Computed values

When La3RuZn2 (P4/mmm, tetragonal) (-1.6% (001) biaxial strain) is calculated with AM05, the density of states within about 0.2 eV of the Fermi level is 1.053 states/eV per atom. When vanadium monoselenide (VSe) (P-6m2, hexagonal) is calculated with PBEsol+DMFT, the largest lasting moment of a d shell in the paramagnet is 0.559 μB, the largest instantaneous moment of a d shell is 2.045 μB and the mass enhancement of the quasiparticles is 1.553. We ran HSE06 on InGa3P3As (Amm2, orthorhombic) (under uniaxial strain of +1% in the [001] direction) and found that its longest distance from As to its first shell of neighbours is 2.489 Å and its mean transverse strain is -0.309 %. When Ti2TaIn (P4/mmm, tetragonal) is calculated with PET-OMat-S (machine-learned potential), the formation energy is -0.14 eV/atom.